CrPt$_4$Zn intermetallic (space group P4/mmm)
functional: rev-vdW-DF2
remark: not the ground state
N(E) within ~0.2 eV of E$_F$: 0.711 states/eV per atom
electron spin polarization in an energy window around E$_F$: 7.72 %
maximum local spin moment: 0.377 μ_B

IrCuAl$_2$ intermetallic (space group Cmme), uniaxial [010] strain of -0.8%
functional: r2SCAN+D3(BJ)
N(E) within ~0.2 eV of E$_F$: 0.076 states/eV per atom
strain-induced change in total energy: 0.843 meV/atom
uniaxial stress (+ tensile, − compressive): -2.612 GPa

HfMoN$_2$ (hafnium molybdenum nitride) (space group P$\bar{6}$m2)
functional: r²SCAN
N(E) within ~0.2 eV of E$_F$: 0.354 states/eV per atom

UPSe (space group P4/nmm)
functional: PBEsol+U
N(E) within ~0.2 eV of E$_F$: 0.366 states/eV per atom
electron spin polarization in an energy window around E$_F$: 36.33 %
maximum local spin moment: 2.124 μ_B
lab value: ordered moment 1.4 μB (ZrSiS type, for U)